Calculated properties

Formula  Symmetry  System  Functional  Transverse strain (along [-12-10], at 15% tensile strain) [%]  Transverse strain (along [-12-10], at 17.5% tensile strain) [%]  Transverse strain (along [-12-10], at 20% tensile strain) [%]  Transverse strain (along [-12-10], at 22.5% tensile strain) [%]  Transverse strain (along [-12-10], at 25% tensile strain) [%]
Ge (germanium)  P6_3/mmc, no. 194  hexagonal-diamond structure, in tension along [10-10], other stresses relaxed  r2SCAN  -2.4  -2.9  -3.6  -4.4  -5.4